Simulation summary

With PBEsol+SOC, we obtain for In7SnPb [P312, no. 149] an electronic density of states near the Fermi level (within about 0.4 eV) of 0.464 states/eV per atom.

Calculations on In3Pt2 [C2/m, no. 12] with HSEsol yield an electronic density of states near the Fermi level (within about 0.4 eV) of 0.188 states/eV per atom.

With optB88-vdW, we obtain for Fe4AsP [Imma, no. 74] (remark: not the ground state) an electronic density of states near the Fermi level (within about 0.4 eV) of 0.948 states/eV per atom, a near-EF spin polarization of -51.19 % and a highest spin magnetic moment among all atomic sites of 2.494 Bohr magnetons.

Calculations on Sn3PbGe2Si2 [C2, no. 5] with PBEsol yield an electronic density of states near the Fermi level (within about 0.4 eV) of 0.109 states/eV per atom and a Sn2GeSi–Pb2GeSi mixing energy (I212121 endmembers as reference) of 1.243 meV atom⁻¹.

With r²SCAN, we obtain for WV3S6Te2 [P3m1, no. 156] an electronic density of states near the Fermi level (within about 0.4 eV) of 0.278 states/eV per atom, a near-EF spin polarization of -21.45 % and a highest spin magnetic moment among all atomic sites of 1.097 Bohr magnetons.

Calculations on TaNbPd [P4/nmm, no. 129] with optB88-vdW yield an electronic density of states near the Fermi level (within about 0.4 eV) of 0.772 states/eV per atom.

With PBEsol, we obtain for YHfRu2 [P4/mmm, no. 123] an electronic density of states near the Fermi level (within about 0.4 eV) of 0.492 states/eV per atom and an ω_max(Γ) of the simulation cell of 217.7 cm^-1.

With OFR2, we obtain for Sc6Pd3LiAg2 [Immm, no. 71] an electronic density of states near the Fermi level (within about 0.4 eV) of 0.764 states/eV per atom.

With optB88-vdW, we obtain for Hf2ZrGa3Al6 [Fmmm, no. 69] (-0.8% biaxial strain in the (001) plane) an electronic density of states near the Fermi level (within about 0.4 eV) of 0.323 states/eV per atom.

Calculations on Sn3STe2Se3 [P1, no. 1] with rVV10 yield an electronic density of states near the Fermi level (within about 0.4 eV) of 0.382 states/eV per atom, an ω_max(Γ) of the simulation cell of 240.6 cm^-1 and a Sn3SSe5–Sn3STe5 mixing energy (R3 endmembers as reference) of 15.16 meV atom⁻¹.

With BEEF-vdW, we obtain for HfTi2V6Mn3 [Immm, no. 71] (-3.6% biaxial strain in the (001) plane) an electronic density of states near the Fermi level (within about 0.4 eV) of 1.037 states/eV per atom.

With HISS, we obtain for PdAg2Ga [Fmmm, no. 69] an electronic density of states near the Fermi level (within about 0.4 eV) of 0.220 states/eV per atom.

Calculations on LaNdRh4Pt6 [Immm, no. 71] with PBEsol+U yield an electronic density of states near the Fermi level (within about 0.4 eV) of 0.775 states/eV per atom, a near-EF spin polarization of 0.26 % and a highest spin magnetic moment among all atomic sites of 1.001 Bohr magnetons.

With r2SCAN+rVV10, we obtain for WCr2O8 [P-3m1, no. 164] (on the lattice of WMo2O8) an electronic density of states near the Fermi level (within about 0.4 eV) of 0.333 states/eV per atom.

With r²SCAN, we obtain for Ba2LaPt3Sn3 [R32, no. 155] an electronic density of states near the Fermi level (within about 0.4 eV) of 0.669 states/eV per atom and an ω_max(Γ) of the simulation cell of 176.0 cm^-1.

With HSE06, we obtain for Ta3VRh4 [I4/mmm, no. 139] an electronic density of states near the Fermi level (within about 0.4 eV) of 0.675 states/eV per atom, an ω_max(Γ) of the simulation cell of 236.0 cm^-1 and a VRh–TaRh mixing energy (P4/mmm endmembers as reference) of -0.178 meV atom⁻¹.

Calculations on BaSrCaFeO5 [Imm2, no. 44] with r²SCAN yield an electronic density of states near the Fermi level (within about 0.4 eV) of 0.192 states/eV per atom, a near-EF spin polarization of 84.45 %, an ω_max(Γ) of the simulation cell of 558.3 cm^-1, a highest spin magnetic moment among all atomic sites of 3.365 Bohr magnetons and a BaSr2FeO5–BaCa2FeO5 mixing energy (Immm endmembers as reference) of 9.587 meV atom⁻¹.

With r2SCAN+SOC, we obtain for Zr4Mo4Al3Ga [Amm2, no. 38] an electronic density of states near the Fermi level (within about 0.4 eV) of 0.505 states/eV per atom.

Calculations on Nb5Co [P2/m] with PBEsol yield an electronic density of states near the Fermi level (within about 0.4 eV) of 0.990 states/eV per atom and an ω_max(Γ) of the simulation cell of 256.8 cm^-1.

With PBEsol, we obtain for TaNbW2Mo8 [P-1, no. 2] (+1.2% biaxial strain in the (100) plane) an electronic density of states near the Fermi level (within about 0.4 eV) of 0.515 states/eV per atom and an avg. in-plane stress (+ = tension) of 5.141 GPa.

Calculations on Cr3Si-type Mo3Pt with r2SCAN-L yield an electronic density of states near the Fermi level (within about 0.4 eV) of 1.060 states/eV per atom.

Calculations on Sr2Mg2Ag4AlIn3 [Cm] with r2SCAN+D4 yield an electronic density of states near the Fermi level (within about 0.4 eV) of 0.381 states/eV per atom and a SrMgAg2In2–SrMgAg2Al2 mixing energy (P-3m1 endmembers as reference) of 2.507 meV atom⁻¹.

Calculations on Sn5SiP6 [Cm, no. 8] with r2SCAN+D3(BJ) yield an electronic density of states near the Fermi level (within about 0.4 eV) of 0.063 states/eV per atom, an ω_max(Γ) of the simulation cell of 438.2 cm^-1 and a SiP–SnP mixing energy (R3m endmembers as reference) of 19.81 meV atom⁻¹.

Calculations on Rh2PdAuNi4Ge4 [I4mm, no. 107] with r²SCAN yield an electronic density of states near the Fermi level (within about 0.4 eV) of 0.299 states/eV per atom, an ω_max(Γ) of the simulation cell of 309.6 cm^-1 and a RhPdNi2Ge2–RhAuNi2Ge2 mixing energy (P4mm endmembers as reference) of -5.379 meV atom⁻¹.